compound  case  functional  remark  result
clean ruthenium (10-10) surface  reaction C5H14NSi* → CH2* + C4H12NSi* at a full inhibitor layer of (dimethylamino)trimethylsilane (bound by SiMe3(NMe2) → SiC5H14N* + ½ H2; 2.2 per nm²), 0.92 nm² supercell  transition-state theory on r2SCAN+rVV10  this method missed its lab check on layers' densities and losses; r2SCAN+rVV10's magnetism here may be an artefact; the products may lie far above their lowest places; with estimated vibrations  log10 of the reverse rate constant in s⁻¹ (250 °C) 7.6
bare TiN(100)  reaction [C8H17O3P]H* + MoO2Cl2 → [C8H17O3P]MoOCl2(OH)* at a full inhibitor layer of octylphosphonic acid (bound by OctPO3H2 → PC8H18O3* + ½ H2; 5.0 per nm²), less one molecule per cell,, 1.78 nm² cell  rev-vdW-DF2//r2SCAN+rVV10  not checked against measurements; a higher saddle may lie on the way; its electronic state is in doubt; the top may be a constrained point on the way into the layer  transition-state energy (relative to the separated reactants) 0.19 eV
clean copper (111) surface  reaction Ru(tmm)(CO)3 → C7H5O3Ru* + H* (by C-H scission; Ru(tmm)(CO)3 = tricarbonyl(trimethylenemethane)ruthenium), 0.88 nm² supercell  r2SCAN+rVV10  this method missed its lab check on barriers  transition-state energy (relative to the separated reactants) -0.05 eV; largest barrier from a minimum on the path itself 1.12 eV
amorphous SiO2 film surface with an areal OH density of 4.1/nm²  reaction [C6H5O3P]H* + MoO2Cl2 → [C6H5O3P]MoO2Cl* + HCl at a full inhibitor layer of phenylphosphonic acid (bound by PhPO3H2 + OH* → PC6H6O3* + H2O; 3.4 per nm²), less one molecule per cell,, supercell area 1.45 nm², p_gas = 10 Pa  transition-state theory on HSE06-D3(BJ)//r2SCAN+rVV10  not checked against measurements; a chelated product may be lower; one patch of a glass that a learned potential made; the slab has a lower form; with estimated vibrations  log10 of the reverse rate constant in s⁻¹ (400 °C) 11.4
amorphous Al2O3 with 7.2 OH per nm²  reaction GeCl4 → GeCl3* + Cl* (with one of the surface's OH pulled off it and onto the Ge, so that the unit has no bond to the surface), 1.11 nm² cell, gas at 10 Pa  transition-state theory on r2SCAN+rVV10  this method missed its lab check on sticking probabilities; a lower path may exist; a product has no bond to the surface, and might desorb; includes a surface proton's move; one patch of a glass that a learned potential made; the product can fall back, so it assumes a further step that takes 1 s; the saddle may be that of another motion; the slab has a lower form; with estimated vibrations  log10 of the net rate per site in s⁻¹, ignoring competing reactions (150 °C) -0.9; log10 of the net rate per site in s⁻¹, ignoring competing reactions (250 °C) -3.1; log10 of the net rate per site in s⁻¹, ignoring competing reactions (350 °C) -4.8; log10 of the net rate per site in s⁻¹, ignoring competing reactions (450 °C) -6.0
amorphous Si3N4 with 4.3 NH2 and 4.3 NH per nm², carrying the product of CoCp(CO)2 → Co(C5H5)(CO)* + CO  reaction Co(C5H5)(CO)* + H2 → Co(C5H5)(CO)(H2) (which leaves the surface, with the co-reactant's H-H bond parted), supercell area 1.16 nm², p_gas = 10 Pa  transition-state theory on optB88-vdW//r2SCAN+rVV10  not checked against measurements; a lower path may exist; a spin crossing wasn't calculated; a structure isn't fully relaxed; its edge-sharing tetrahedra may be unusually reactive; its electronic state is in doubt; one patch of a glass that a learned potential made; the precursor's own reaction is doubtful; the slab has a lower form  log10 of the net rate per site in s⁻¹, ignoring competing reactions (150 °C) -8.2; log10 of the net rate per site in s⁻¹, ignoring competing reactions (250 °C) -5.8; log10 of the net rate per site in s⁻¹, ignoring competing reactions (350 °C) -4.2; log10 of the net rate per site in s⁻¹, ignoring competing reactions (450 °C) -3.0
OH- and H-passivated Si(100)-(2×1) with one of each on every dimer and the OH groups lined up on a single side of the row  reaction Si-H* + RuCp2 → Si-Ru(C5H5)* + CpH (with further changes of bonds; RuCp2 = bis(cyclopentadienyl)ruthenium), 1.18 nm² supercell  r2SCAN+rVV10  other bonds change too  length of the new Ru-Si bond in the product 2.36 Å
bare W(110)  (cyclopentadienyl)trimethoxohafnium adsorbed on a full inhibitor layer of butanethiol (bound by BuSH → C4H9S* + ½ H2; 6.1 per nm²), less one molecule per cell,, 1.48 nm² cell, gas at 10 Pa  transition-state theory on optB88-vdW//r2SCAN+rVV10  not checked against measurements; the reference layer relaxed to a lower form; with estimated vibrations  log10 of the equilibrium fractional coverage by the intact molecule, ignoring reactions (250 °C) -6.1
aminated (001) facet of monoclinic HfO2 with bridge sites occupied by NH2 at 3.8 groups/nm² and OH at 3.8 groups/nm²  reaction [C6H6N]* + HfCl4 → Cl* + [C6H6N]HfCl3 at a full inhibitor layer of aniline (bound by aniline + NH2* → C6H6N* + NH3; 3.8 per nm²), supercell area 1.06 nm², p_gas = 10 Pa  transition-state theory on optB88-vdW//r2SCAN+rVV10  not checked against measurements; no saddle was found; the products lie above the transition state; the slab has a lower form; with estimated vibrations  log10 of the reaction probability per collision (250 °C) -9.9
bare cubic TaN(100), distorted  reaction HfCp(OMe)3 → C8H13HfO3* + H* (by C-H scission, with the H going to the surface's N; HfCp(OMe)3 = (cyclopentadienyl)trimethoxohafnium), 1.54 nm² cell  optB88-vdW//r2SCAN+rVV10  r2SCAN+rVV10 missed its lab check on barriers; a structure isn't fully relaxed; its electronic state is in doubt; the ideal slab's distortion is peculiar to this cell  transition-state energy (relative to the separated reactants) -2.76 eV
a-MoO3 surface (4.1 OH nm⁻²) representing the native oxide of molybdenum  reaction [C4H10O3P]* + Ru(tmm)(CO)3 → [C4H10O3P]Ru(tmm)(CO)2* + CO (Ru(tmm)(CO)3 = tricarbonyl(trimethylenemethane)ruthenium) at a full inhibitor layer of butylphosphonic acid (bound by BuPO3H2 + OH* → PC4H10O3* + H2O; 3.4 per nm²), less one molecule per cell,, 1.46 nm² supercell  HSE06-D3(BJ)//r2SCAN+rVV10  not checked against measurements; a structure isn't fully relaxed; from a constrained structure, not a true saddle; its electronic state is in doubt; may be too low, as electrons probably enter the slab's coarsely sampled conduction band; one patch of a glass that a learned potential made; the reference layer relaxed to a lower form  transition-state energy (relative to the separated reactants) 1.44 eV; activation barrier (from the adsorbed state) 2.04 eV
hydroxylated h-La2O3(0001) with 10.0 OH nm⁻²  tetrakis(dimethylamido)hafnium adsorbed on a full inhibitor layer of butanethiol (bound by BuSH + OH* → C4H9S* + H2O; 5.8 per nm²), 1.20 nm² supercell  r2SCAN+rVV10  the slab has a lower form; the surface has many forms, and lower ones may exist  shortest distance from the molecule's N to an inhibitor's H 2.54 Å; height of the precursor's Hf above the undisturbed layer's top heavy atom 3.3 Å; net Bader charge of the adsorbed molecule 0.01 e